Computed values

According to r²SCAN, an interstitial Na in p-OSG (SiCOH), CH3/Si = 2/3 (charge 0, mean over cells' lowest sites) (remark: this method missed its lab check; the glass is a bond-switching model) has a distance from Na to its nearest neighbor of 2.51 Å.
According to r²SCAN, Na interstitial in a-Ga<sub>2</sub>O<sub>3</sub> (charge +1, mean over cells' lowest sites) (remark: this method missed its lab check; a learned potential made the glass) has a distance from Na to its nearest neighbor of 2.21 Å.
According to r²SCAN, Na interstitial in a-La<sub>2</sub>Si<sub>2</sub>O<sub>7</sub> (charge +1, mean over cells' lowest sites) (remark: this method missed its lab check; a learned potential made the glass) has a distance from Na to its nearest neighbor of 2.27 Å.